CCSD(T)//ωB97X-D3(BJ) run on electron-attachment-induced dissociation of gaseous SiF into F⁻ and a neutral silicon atom (remark: not checked against measurements) finished: 0 K thermochemical limit for the reaction = 2.70 eV
B2GP-PLYP-D3(BJ)//ωB97X-D3(BJ) run on dissociative (e,2e) reaction of gas-phase HO2 leading to neutral O2 and the H⁺ ion, parent molecule: hydroperoxyl radical (remark: not checked against measurements) finished: 0 K thermochemical limit for the reaction = 15.44 eV
B2GP-PLYP-D3(BJ)//ωB97X-D3(BJ) run on gas-phase dissociative electron attachment e⁻ + tBuF → CH3CF(CH2)CH3⁻ (as loosely held pieces) + H, parent molecule: tert-butyl fluoride (remark: not checked against measurements) finished: 0 K thermochemical limit for the reaction = 2.40 eV
r2SCAN-D4//ωB97X-D3(BJ) run on ion-pair dissociation of gaseous V(NH2) into V⁺ and NH2⁻ by electron impact (remark: not checked against measurements) finished: 0 K thermochemical limit for the reaction = 9.80 eV
B2GP-PLYP-D3(BJ)//ωB97X-D3(BJ) run on gas-phase ion-pair formation e⁻ + Ta(O)Me2 → Ta(O)Me⁺ + CH3⁻ + e⁻ (remark: not checked against measurements) finished: 0 K thermochemical limit for the reaction = 10.58 eV
PBE0-D3(BJ)//ωB97X-D3(BJ) run on F atom elimination from GeF(OH) upon gas-phase electron capture to leave the Ge(OH)⁻ anion (remark: not checked against measurements) finished: 0 K thermochemical limit for the reaction = 4.86 eV
ωB97M-V//ωB97X-D3(BJ) run on gas-phase dissociative ionization e⁻ + 1-C4H8 → CH2CHCH2CH2 + H⁺ + 2 e⁻, parent molecule: 1-butene finished: 0 K thermochemical limit for the reaction = 17.75 eV
r2SCAN-D4//ωB97X-D3(BJ) run on gas-phase ion-pair formation e⁻ + AuMe(PF3) → Au(PF3)⁺ + CH3⁻ + e⁻ (remark: not checked against measurements) finished: 0 K thermochemical limit for the reaction = 10.68 eV
CCSD(T)//ωB97X-D3(BJ) run on gas-phase dissociative ionization e⁻ + Te(SiMe3)2 → Te(SiMe3) + SiMe3⁺ + 2 e⁻ (remark: not checked against measurements) finished: 0 K thermochemical limit for the reaction = 9.21 eV
r2SCAN-D4//ωB97X-D3(BJ) run on dissociative (e,2e) reaction of gas-phase CoOI2 leading to neutral CoI2 and the O⁺ ion (remark: not checked against measurements; a ground state's spin is unsure; an electronic state is unsure) finished: 0 K thermochemical limit for the reaction = 16.20 eV
ωB97M-V//ωB97X-D3(BJ) run on Cl⁻ production by DEA to gas-phase GaCl(NH2)2 with Ga(NH2)2 as the neutral fragment (remark: not checked against measurements) finished: 0 K thermochemical limit for the reaction = 0.99 eV
r2SCAN-D4//ωB97X-D3(BJ) run on gas-phase ion-pair dissociation e⁻ + MnO2Cl → MnOCl⁺ (rearranged) + O⁻ + e⁻ (remark: not checked against measurements; a ground state's spin is unsure) finished: 0 K thermochemical limit for the reaction = 13.36 eV
r2SCAN-D4//ωB97X-D3(BJ) run on gas-phase dissociative ionization e⁻ + Ru(PMe3) → Ru + PMe3⁺ + 2 e⁻ (remark: not checked against measurements; an atom's spin-orbit lowering may be too small) finished: 0 K thermochemical limit for the reaction = 9.06 eV
CCSD(T)//ωB97X-D3(BJ) run on the gas-phase dissociative electron attachment e⁻ + tBuNHNH2 → tBu⁻ + N2H3, parent molecule: tert-butylhydrazine (remark: not checked against measurements) finished: 0 K thermochemical limit for the reaction = 2.83 eV
B2GP-PLYP-D3(BJ)//ωB97X-D3(BJ) run on gas-phase dissociative electron attachment e⁻ + SbCl2(NHMe) → SbCl2⁻ + NHMe (remark: not checked against measurements; a ground state's spin is unsure) finished: 0 K thermochemical limit for the reaction = 0.83 eV
B2GP-PLYP-D3(BJ)//ωB97X-D3(BJ) run on gas-phase dissociative electron attachment e⁻ + SiCl3(NEt2) → SiCl2(NEt2)⁻ + Cl (remark: not checked against measurements) finished: 0 K thermochemical limit for the reaction = 2.48 eV
B2GP-PLYP-D3(BJ)//ωB97X-D3(BJ) run on gas-phase dissociative ionization e⁻ + Ni(OH)(Me-amd) → Ni(OH) + Me-amd⁺ (rearranged) + 2 e⁻, Me-amd: N,N'-dimethylacetamidinato (remark: not checked against measurements; spin-contaminated; an electronic state is unsure) finished: 0 K thermochemical limit for the reaction = 12.29 eV
r2SCAN-D4//ωB97X-D3(BJ) run on gas-phase dissociative electron attachment e⁻ + W(OMe)2 → W(OMe)⁻ + OCH3 (remark: not checked against measurements; a ground state's spin is unsure) finished: 0 K thermochemical limit for the reaction = 4.12 eV
ωB97M-V//ωB97X-D3(BJ) run on AlF(OH)⁺ + OH⁻ channel in the electron-impact ion-pair dissociation of gas-phase AlF(OH)2 (remark: not checked against measurements) finished: 0 K thermochemical limit for the reaction = 11.65 eV
PBE0-D3(BJ)//ωB97X-D3(BJ) run on the gas-phase dissociative electron attachment e⁻ + i-C3F7CN → CF3CF(CF2)CN⁻ (much stretched) + F, parent molecule: heptafluoroisobutyronitrile (remark: not checked against measurements) finished: 0 K thermochemical limit for the reaction = 2.44 eV
r2SCAN-D4//ωB97X-D3(BJ) run on gas-phase dissociative electron attachment e⁻ + SnMeCl → SnMe + Cl⁻ (remark: not checked against measurements) finished: 0 K thermochemical limit for the reaction = 0.45 eV
PBE0-D3(BJ)//ωB97X-D3(BJ) run on Br⁻ production by DEA to gas-phase BH2Br with BH2 as the neutral fragment (remark: not checked against measurements) finished: 0 K thermochemical limit for the reaction = 1.28 eV
B2GP-PLYP-D3(BJ)//ωB97X-D3(BJ) run on gas-phase dissociative ionization e⁻ + Mo(NMe2) → Mo + NMe2⁺ + 2 e⁻ (remark: not checked against measurements; a ground state's spin is unsure; the ion is taken intact, though it has a lower isomer) finished: 0 K thermochemical limit for the reaction = 11.14 eV
r2SCAN-D4//ωB97X-D3(BJ) run on gas-phase dissociative electron attachment e⁻ + InF3(OMe2) → InF3⁻ + Me2O (remark: not checked against measurements) finished: 0 K thermochemical limit for the reaction = -1.37 eV
B2GP-PLYP-D3(BJ)//ωB97X-D3(BJ) run on gas-phase dissociative electron attachment e⁻ + AlCl2(NEtMe) → AlCl2 + NEtMe⁻ (remark: not checked against measurements) finished: 0 K thermochemical limit for the reaction = 3.41 eV
B2GP-PLYP-D3(BJ)//ωB97X-D3(BJ) run on SnF2⁺ formation from gas-phase SnF2Cl (e⁻ + SnF2Cl → SnF2⁺ + Cl + 2e⁻) (remark: not checked against measurements) finished: 0 K thermochemical limit for the reaction = 12.59 eV
r2SCAN-D4//ωB97X-D3(BJ) run on gas-phase dissociative electron attachment e⁻ + GaMe(iBu) → GaMe + iBu⁻ (remark: not checked against measurements) finished: 0 K thermochemical limit for the reaction = 1.38 eV
B2GP-PLYP-D3(BJ)//ωB97X-D3(BJ) run on Fe(CO)2⁺ + NO⁻ channel in the electron-impact ion-pair dissociation of gas-phase Fe(CO)2(NO) (remark: not checked against measurements) finished: 0 K thermochemical limit for the reaction = 7.79 eV
PBE0-D3(BJ)//ωB97X-D3(BJ) run on Br atom elimination from RuO2Br upon gas-phase electron capture to leave the RuO2⁻ anion (remark: not checked against measurements) finished: 0 K thermochemical limit for the reaction = 0.59 eV
PBE0-D3(BJ)//ωB97X-D3(BJ) run on gas-phase DEA pathway from Pb(OH)2 to the fragment anion OH⁻ and its neutral counterpart Pb(OH) (remark: not checked against measurements) finished: 0 K thermochemical limit for the reaction = 1.72 eV
B2GP-PLYP-D3(BJ)//ωB97X-D3(BJ) run on the gas-phase dissociative ionization e⁻ + AsFBr → AsF⁺ + Br + 2 e⁻ (remark: not checked against measurements) finished: 0 K thermochemical limit for the reaction = 11.98 eV
r2SCAN-D4//ωB97X-D3(BJ) run on gas-phase dissociative electron attachment e⁻ + GeH3Et → GeH2Et⁻ + H (remark: not checked against measurements) finished: 0 K thermochemical limit for the reaction = 2.07 eV